| Crystal | Symmetry | Method | Magnetic moment [μB per atom] |
|---|---|---|---|
| HfFe4Zr | F-43m | HSE06 hybrid DFT | 1.31 |